r²SCAN gives Hf3RhPd2Al3 (space group P-62m) a bulk modulus K of 157 GPa.
r²SCAN gives monoclinic Dy4Ni2InGe4 (space group C2/m) a bulk modulus K of 97 GPa.